Pd2Ni2SnGe (palladium nickel tin germanide) (#12) by PBEsol -> density of states N(E) averaged over approximately EF ± 0.4 eV 0.282 states/eV per atom, Hill shear modulus 31.27 GPa, Young's modulus (Voigt–Reuss–Hill average) 88.15 GPa, Voigt-Reuss-Hill Poisson ratio ν_VRH 0.410, polycrystalline longitudinal elastic wave velocity vl 4.524 km/s, polycrystalline transverse sound velocity 1.770 km/s
Re-Ni-Al compound ReNi5Al (#123), on the lattice of MnNi5Al by PBEsol -> density of states N(E) averaged over approximately EF ± 0.4 eV 0.876 states/eV per atom, Hill shear modulus 68.14 GPa, Young's modulus (Voigt–Reuss–Hill average) 185.1 GPa, C11 298.8 GPa, C12 235.8 GPa, C13 183.2 GPa
Sb2AsTe (#12), +1.5% shear strain between [010] and [100] by HSE06 -> density of states N(E) averaged over approximately EF ± 0.4 eV 0.504 states/eV per atom, E_strain 0.604 meV/atom, shear stress component 0.388 GPa
Ru2Ir9Co (P4/mmm), +2.4% biaxial strain in the (001) plane by MS1 -> density of states N(E) averaged over approximately EF ± 0.4 eV 0.914 states/eV per atom, spin polarisation of the electronic states near the Fermi level 6.37 %
NbMoSi (niobium molybdenum silicide) (#62), at 5 GPa by PBEsol -> density of states N(E) averaged over approximately EF ± 0.4 eV 0.658 states/eV per atom
SnHf3Se7Te (#156), +0.8% biaxial strain in the (0001) plane by LAK (remark: doubtful: the average over energy may be far from the value at the Fermi level itself, and can even change the other way) -> density of states N(E) averaged over approximately EF ± 0.4 eV 0.143 states/eV per atom
Ag3ZrSe4 (silver zirconium selenide) (#42) by optB88-vdW -> density of states N(E) averaged over approximately EF ± 0.4 eV 0.639 states/eV per atom
In3B3N4P2 (#38), at 15 GPa by SCAN+rVV10 -> density of states N(E) averaged over approximately EF ± 0.4 eV 0.193 states/eV per atom